DFT results

## rhombohedral Bi2IS in No. 166
rev-vdW-DF2 results
crystal density: 7.19 g/cc
energy above the convex hull of competing phases: 33 meV/atom
density of states at the Fermi energy: 0.05 per eV per atom

## hexagonal CuInY in No. 189
r²SCAN results
E_f: -0.50 eV/atom

## LiFeCr2O6 in R3
r2SCAN+U results
remark: the magnetic order is undecided
magnetization M: 0.10 μB/atom

## triclinic F5InSn2 in No. 2
r²SCAN results
magnetization M: 0.00 μB/atom

## orthorhombic HgLi3Te3Tl in No. 25
r2SCAN+rVV10 results
crystal density: 6.11 g/cc
energy above the convex hull of competing phases: 56 meV/atom
cohesive energy: 2.65 eV/atom

## monoclinic AsH2K in No. 11
r2SCAN+rVV10 results
E_f: -0.29 eV/atom

## orthorhombic CeO6PbTh in No. 44
HSE06 results
theoretical minimum vertical gap between the valence and conduction bands: 1.85 eV

## tetragonal CdH2La2 in No. 139
PBEsol results
electron-phonon resistivity at 300 K: 48.4 μΩ·cm

## cubic Mo2Sc in No. 227
r²SCAN results
electron-phonon resistivity at 300 K: 23.2 μΩ·cm

## cubic CsAlH4 (cesium alanate) in No. 216
r²SCAN results
magnetization M: 0.00 μB/atom

## orthorhombic Ca2HfO4 in No. 55
r2SCAN, averaged at 300 K results
average hole effective mass: 2.74 m₀

## tetragonal LiNa2S4Ta in No. 121
r²SCAN results
high-frequency relative permittivity: 4.68
frequency of the lowest-lying optical mode: 51 cm^-1
wavenumber of the highest vibrational mode at the Brillouin zone center with TO–LO splitting: 450 cm^-1
frequency ω for in-phase motion of sodium and its periodic copies: 119 cm^-1

## rhombohedral F6Na2PbSn in No. 146
HSE06 results
theoretical minimum vertical gap between the valence and conduction bands: 4.90 eV

## Pb2Si5N8 in Pmn21
r2SCAN, averaged at 300 K results
average hole effective mass: 2.54 m₀

## hexagonal Mo2P3 in No. 187
PBEsol, at 300 K with vibrations results
V(300 K) from PBEsol including phonons: 15.31 Å³ per atom

## cubic Ge12Pt4Y in No. 204
r²SCAN results
magnetization M: 0.00 μB/atom

## trigonal SrRe2O8 (strontium perrhenate) in No. 147
r²SCAN results
high-frequency relative permittivity: 2.51
lowest Γ-point optical vibrational wavenumber: -26 cm^-1
wavenumber of the highest vibrational mode at the Brillouin zone center with TO–LO splitting: 1035 cm^-1

## hexagonal AlNb3Re3Si2 in No. 189
PBE results
volume per atom: 15.3 Å³ per atom

## tetragonal BaBr2F2Pb in No. 99
HSE06 results
theoretical E_gap: 4.31 eV

## orthorhombic Bi2O4Zn in No. 23
r²SCAN results
E_f: -1.29 eV/atom

## PbNb2CCl2 in P-3m1
r2SCAN+rVV10, from the optical spectrum results
Drude plasma energy ħω_p: 5.37 eV

## tetragonal AuBaIn3 in No. 107
phonons alone in r2SCAN, at 300 K results
electron λ_mfp (300 K, r2SCAN): 9.7 nm

## trigonal AuCs3I2 in No. 164
r²SCAN results
pressure dependence of the mean index of refraction d⟨n⟩/dP: 60.79 10⁻³ per GPa
stress-optical constant C_max: 45 per TPa
maximum M_2 (longitudinal acoustic mode): 87.6 10⁻¹⁵ s³/kg

## Li2Cd3H in P-3m1
r²SCAN results
crystal density: 5.92 g/cc
energy above the convex hull of competing phases: 108 meV/atom
cohesive energy: 1.62 eV/atom
density of states at the Fermi energy: 0.27 per eV per atom